Computed values

1. SiClF3 adsorbed on Si-terminated IrSi(011) (axes b < a < c): detailed balance with unit sticking on r2SCAN+rVV10//rev-vdW-DF2 (remark: the same calculation in rev-vdW-DF2 missed its lab check on binding energies) log10 of the thermal desorption rate constant k_des in s⁻¹ at 200 °C 12.0, log10 of the thermal desorption rate constant k_des in s⁻¹ at 300 °C 12.5, log10 of the thermal desorption rate constant k_des in s⁻¹ at 400 °C 12.9
2. 4H-SiC [P63mc], Fe on Si's site, 4H polytype, charge -1, spin 5/2, on the hexagonal site of Si, about C3v symmetry, nucleus: Si with 4 C at 1.85 to 1.90 Å, 3.08 Å from the atom with the most spin, mean of 3 alike: PBEsol on HSE06 geometries (remark: the isotropic part lacks core polarization) isotropic ²⁹Si hyperfine parameter A_iso -3.87 MHz, silicon-29 dipolar hyperfine coupling constant (A∥ − A_iso)/2 -0.71 MHz
3. α-Al2O3 [R-3c], F on O's site, charge +1: r2SCAN meta-GGA F–Al distance to the 2 nearest Al neighbors 1.93 angstrom, F–Al stretching force constant for the 2 nearest Al neighbors 1.5 eV/Å², fluorine–aluminum separation for the 3rd to 4th closest neighbouring aluminum atoms 2.18 angstrom, k_stretch(F–Al) for the 3rd–4th nearest Al -1.7 eV/Å²
4. baddeleyite-type hafnium oxide, vacant oxygen site paired with a lanthanum atom occupying a hafnium lattice site (Va_{O}–La_{Hf}), charge 0, spin 1/2, on the O site with 3 Hf at a mean 2.08 Å, about C1 symmetry, nucleus: Hf with 6 O at 2.06 to 2.17 Å, with the most spin: r2SCAN on HSE06 geometries (remark: hardly checked against measurements for such a metal; the orbital term is left out, and may be large; the isotropic part lacks core polarization) A_iso(¹⁷⁷Hf) 164 MHz, b(¹⁷⁷Hf) in A∥ = a + 2b 11.9 MHz
5. Pca2₁ Hf₀.₅Zr₀.₅O₂ with 6.25% Ba on cation sites, compensated by vacancies on 3.12% of O sites, biaxially strained (+2%) (111) film, one Hf₁₅Zr₁₅Ba₂O₆₂ special quasi-random supercell, monodomain state, direction 1 the long axis and direction 3 the polar axis, with P measured from fluorite: r2SCAN+rVV10 (remark: the polar phase is strongly distorted; functionals disagree widely) clamped-ion piezoelectric coefficient e33 0.41 C/m2, e33, ionic part -1.88 C/m2
6. bare (10-10)-oriented GaN substrate, etch step PF3(g) → F (on 1 Ga) + PF2 (on 1 Ga and 1 N) (PF3 breaking its P-F bond), 0.99 nm² supercell: r2SCAN+rVV10 (remark: not checked against measurements) energy of the product state with respect to the non-interacting reactants -2.20 eV
7. dissociative electron attachment to gas-phase ZrCl₂(OH)₂ yielding Cl⁻ and ZrCl(OH)₂: r2SCAN-D4//ωB97X-D3(BJ) (remark: not checked against measurements) thermochemical onset at 0 K 1.50 eV
8. a-Si₄O₅N₂, reaction Si-O + HF → Si-F + H-O of one molecule with one Si-O bond, site selected as typical, Si–O distance 1.59 Å, first shell of 4 O for the attacked Si and 2 Si for the leaving O, Si–O–Si = 128°: PBE0-D3(BJ) on r2SCAN+rVV10 geometries (remark: barely checked against measurements; a learned potential made the glass; probably about 0.2 eV too low, to judge by coupled cluster on molecules; the attacked bond doesn't fully break; a higher saddle may lie on the way) transition-state energy relative to the gas-phase molecule and pristine glass 1.28 eV, energy barrier relative to the most stable pre-reaction complex at the bond 1.58 eV
9. amorphous SiO2 with 4.1 OH per nm², FC6H4NH2 adsorbed, 1.45 nm² cell: rev-vdW-DF2//r2SCAN+rVV10 (remark: not checked against measurements; one patch of a glass that a learned potential made; the slab has a lower form) molecular E_ads, negative for exothermic adsorption -1.07 eV
10. bare copper(111), reaction benzotriazole → C6H4N3* + H* (by N-H scission), 0.88 nm² surface unit cell: rev-vdW-DF2//r2SCAN+rVV10 (remark: not checked against measurements) reaction energy to the adsorbed products, relative to the separated reactants -0.89 eV
11. Sb_Ti defect 4.7 Å beneath the Si-terminated (111) surface of C54-TiSi₂, c > b > a cell setting: rev-vdW-DF2 (remark: the clean surface is partly reconstructed) signed vertical distance of Sb above the clean slab's top atoms -4.83 angstrom, deviation of the antimony atom from the regular lattice position 0.16 angstrom, closest antimony–silicon contact distance 2.62 angstrom, closest antimony–titanium contact distance 3.04 angstrom, q_Bader(Sb) -0.01 e, largest atomic displacement in the host lattice 0.35 angstrom
12. InAs [F-43m], Tl on In's site at the intrinsic stacking fault on (111), charge 0, relative to its site in the bulk: r2SCAN (VASP) (remark: not checked against measurements) site energy at 0.4 Å from the fault center toward the cation face (hexagonal stacking) 0.008 eV, site energy at 3.1 Å from the fault center toward the anion face (hexagonal stacking) 0.000 eV, site energy at 4.0 Å from the fault center toward the cation face (cubic stacking) 0.009 eV, site energy at 11.1 Å from the fault center toward the cation face (cubic stacking) 0.000 eV